Simulation summary

zinc blende indium monophosphide (F-43m), Be–Se complex (BeIn–SeP), charge 0, atom: Se with 1 Be at 2.47 Å and 3 In at 2.71 Å, part of the defect | r2SCAN ΔSCF (remark: such values missed their lab check, which had only other elements; one k-point can split like atoms by about 0.3 eV) | Se 3d core-level binding energy shift relative to substitutional Se on the P site in charge state +1 -0.33 eV | initial-state Se 3d binding-energy shift with respect to the Se_P defect with charge +1 -0.34 eV | final-state screening term in ΔE_B(Se 3d) relative to Se_P(q = +1) 0.01 eV
zinc blende ZnSe (F-43m), Al–In complex (AlZn–InZn), charge 0, atom: Se with 2 Zn at 2.42 Å, 1 Al at 2.45 Å and 1 In at 2.83 Å, 2.4 Å from the defect | HSE06 ΔSCF on r2SCAN geometries (remark: such values missed their lab check, which had only other elements) | change in selenium 3d binding energy from its perfect-crystal value -0.52 eV
2H-WSe2 (P63/mmc), Nb on W's site next to interstitial H, 2H polytype, at the measured lattice, charge 0, atom: Se with 2 W at 2.53 Å and 1 Nb at 2.55 Å, 2.6 Å from the defect | PBEsol ΔSCF on r2SCAN geometries (remark: such values missed their lab check, which had only other elements) | change in selenium 3d binding energy from its perfect-crystal value -0.23 eV